Calculated properties

Within B2GP-PLYP-D3(BJ)//ωB97X-D3(BJ), gaseous MoCp(CO)⁺ (triplet, cation of: carbonyl(cyclopentadienyl)molybdenum) is found to have an electronic energy of the quintet relative to the triplet of 0.48 eV.